Simulation summary

* Be3Se4Zn (space group P-43m), (100) facet: DFT-r2SCAN surface energy σ 0.78 J/m2
* AsGe2P3Zn2 (space group C2), (30-1) facet: DFT-r2SCAN surface energy σ 0.87 J/m2
* GaLu15O16Se8 (space group Cm), (40-3) facet: DFT-r2SCAN surface energy σ 0.73 J/m2
* YPt2Al (space group P63/mmc), (20-23) surface: DFT-r2SCAN surface energy σ 1.59 J/m2
* AsB16Co15 (space group Cm), (021) facet: DFT-r2SCAN surface energy σ 1.51 J/m2
* CuF4Sr (space group I4/mcm), (001) facet: r2SCAN+U+rVV10 surface energy σ 0.69 J/m2
* B6Ta3Ti2 (space group Cmmm), (131) facet: DFT-r2SCAN surface energy σ 3.24 J/m2
* Ac2InTe (space group Cmcm), (101) facet: DFT-r2SCAN surface energy σ 0.61 J/m2
* Cu3IrMg2 (space group R-3m), (01-15) facet: DFT-PBEsol surface energy σ 1.68 J/m2
* Bi3OSe3 (space group P6_3/m), (10-11) facet: r2SCAN+rVV10 surface energy σ 0.31 J/m2
* CuInS5Zn3 (space group P1), (011) facet: r2SCAN+rVV10 surface energy σ 0.63 J/m2
* Ag5Hg (space group Cmmm), (010) facet: r2SCAN+rVV10 surface energy σ 1.11 J/m2